HSE06 gives an O vacancy with added H near the interface of Al2O3 on In-terminated InP(001) (0.1 Å into the amorphous Al2O3 from interface 1, the upper cation-terminated (001) face of InP against Al2O3) (remark: one site in one model; includes a wider rearrangement of the stack; a lower structure may be missing; the passivant doesn't stay bonded at the defect; a nearby site is lower; a lower state of another sort isn't counted; not checked against measurements) a binding energy (positive if bound) relative to interstitial H 4.4 Å into the amorphous Al2O3 (Fermi level at the VBM of InP) of 0.48 eV.